First-principles data

compound & case & functional & kinetic energy of the TiO along the normal (at 9.54 fs) [eV] & kinetic energy of the TiO along the normal (at 20.12 fs) [eV] & kinetic energy of the TiO along the normal (at 31.69 fs) [eV] & kinetic energy of the TiO along the normal (at 44.69 fs) [eV] & kinetic energy of the TiO along the normal (at 62.43 fs) [eV] & kinetic energy of the TiO along the normal (at 82.05 fs) [eV] \\
\hline
initially bare TiN(100), then modified (N replaced by O: 8.4 per nm²) & recoil ejection of TiO from the surface, kick along the outward normal to the group TiO as a whole with ligands that it shared with its neighbours, which has 2 Ti-N, 2 Ti-O and 4 O-Ti bonds to the surface and whose Ti lies 0.36 Å below the highest atom, 0.71 nm² cell at 0 K, one trajectory after a recoil of 10.32 eV & r2SCAN molecular dynamics & 9.10 & 7.31 & 5.38 & 3.72 & 2.42 & 1.35 \\